intermetallic Ta8Cu [I4/mmm] by LDA (VWN) → density of states within about 0.2 eV of the Fermi level 0.947 states/eV per atom
intermetallic Pt7Pd [Fm-3m] by HSE → density of states within about 0.2 eV of the Fermi level 1.190 states/eV per atom